Simulation summary

As measured, Ga2O3 (C2/m) has an electron affinity of 4 eV.
Q: What does r2SCAN give for a (0001)-oriented corundum-type gallia surface (t_film = 6.7 Å)?
A: The CBM depth below vacuum is 3.58 eV.

Q: What does r2SCAN give for a (100) film of Ba2MgAsSb (ca. 10 Å thick, in the ordered crystal's own setting, outermost Ba sites occupied by Sr)?
A: The CBM depth below vacuum is 2.67 eV.

Task: estimate the mBEEF result for a (11-20)-oriented Ga2Al2NP3 surface [R3m, #160] (t_film = 3.7 Å).
Answer: CBM depth below vacuum 3.49 eV

Task: estimate the BEEF-vdW result for a (010) film of Ag2Cu2TeO6 (ca. 9 Å thick, in the ordered crystal's own setting, outermost Cu sites occupied by Zn).
Answer: CBM depth below vacuum 4.53 eV

Task: estimate the PBEsol+D3 result for a (100)-oriented AgHg2AlSe4 surface [I-42m, #121] (t_film = 6.0 Å).
Answer: CBM depth below vacuum 4.02 eV

Task: estimate the HISS result for a sheet of Ti2Sn3S4Se6 [Cm] (2 layers) (remark: doubtful).
Answer: CBM depth below vacuum 5.41 eV

Task: estimate the r2SCAN result for a (10-10)-oriented RbVBr3 surface [P6_3/mmc, #194] (t_film = 19.0 Å).
Answer: CBM depth below vacuum 1.92 eV

When SiO2 (phase not stated) is measured, the electron affinity is 0.9 eV.
Task: estimate the HSE06@PBE result for a (0001)-oriented α-quartz silicon dioxide surface [P3_221, #154] (t_film = 5.5 Å).
Answer: CBM depth below vacuum 4.12 eV

Q: What does LDA give for a neutral vacant Te site (next to 3 Sb) in a sheet of ScSbSe2Te (30-atom simulation cell) (remark: doubtful)?
A: The CBM depth below vacuum is 4.75 eV.

Task: estimate the LDA result for a sheet of hafnium tungstate [P-3m1, #164] (1-layer).
Answer: CBM depth below vacuum 5.25 eV

Q: What does vdW-DF-cx+U+SOC give for a sheet of cobalt dibromide [P-3m1, #164] (4-layer slab)?
A: The CBM depth below vacuum is 4.53 eV.

Q: What does HSEsol+SOC give for a (100)-oriented Cu2GeSSe2 surface [Cmc2_1, #36] (t_film = 11.5 Å)?
A: The CBM depth below vacuum is 4.08 eV.

Q: What does r2SCAN+rVV10 give for the (11-20) surface of SrNiH6 [R-3m] (9.3 Å film)?
A: The CBM depth below vacuum is 3.50 eV.

Task: estimate the HSE06 result for a (010)-oriented NaPSe3 surface [C2/m, #12] (t_film = 7.7 Å).
Answer: CBM depth below vacuum 2.98 eV

Q: What does HISS give for a sheet of InGeS3 [C2/m, #12] (1-layer)?
A: The CBM depth below vacuum is 4.32 eV.

Q: What does r2SCAN give for a (100)-oriented Cd2HgS2Se surface [Cmc2_1, #36] (t_film = 12.6 Å)?
A: The CBM depth below vacuum is 4.54 eV.